Computed values

C14 HfMn2 by HSE06+D3 => Hf spin moment 0.37 Bohr magnetons, Mn spin moment 4.03 Bohr magnetons
cubic Laves phase HfCo2 by HSE06+D3 => Hf spin moment 0.47 Bohr magnetons, Co spin moment 1.63 Bohr magnetons
C15 HfZn2 [Fd-3m, cubic] by optB86b-vdW => Hf spin moment 0.36 Bohr magnetons
B2 HfCo [Pm-3m] by rev-vdW-DF2 => Hf spin moment 0.00 Bohr magnetons, Co spin moment 0.00 Bohr magnetons